We ran HSE06 on cubic TiPtPb (F-43m) and found that its density is 12.16 g/cm³, its mean distance to the nearest neighbour is 2.712 Å, its lattice constant a is 6.264 Å and its mean distance from the Ti site to its 4 nearest neighbours is 2.712 Å.
We ran rev-vdW-DF2 on monoclinic BiS2 (C2/m) (-1.6% uniaxial deformation along [001]) and found that its volume is 24 Å³/atom.
We ran HSE06 on triclinic PbCd2ZnSe4 (P1) and found that its calculated band gap is 1.6 eV.
We ran r²SCAN on tetragonal Ru3CoNiCu5 (P4mm) (at 8 GPa) and found that its density of states within about 0.2 eV of the Fermi level is 0.764 states/eV per atom, its spin polarisation near the Fermi level is 4.23 % and its largest spin moment on one atom is 1.987 μB.